Computed values

| Compound | Space group | System | Functional | Result |
|---|---|---|---|---|
| aluminum phosphide (AlP) | #136 | under biaxial strain of -1.5% in the (100) plane | r2SCAN+D3(BJ)-ATM | strain energy per atom 3.209 meV atom⁻¹; mean in-plane normal stress in the tension-positive convention -1.563 GPa |
| CsRb2As | Fm-3m | - | HSE12s | mean atomic volume 39.5 Å^3/atom |
| ZnHfO3 | R-3 | - | HSE | E_form -2.77 eV atom⁻¹ |
| Al₄Ag | #166 | - | PET-OMAD-S (machine-learned potential) | lowest zone-center optical phonon frequency (negative if imaginary) 73.02 1/cm |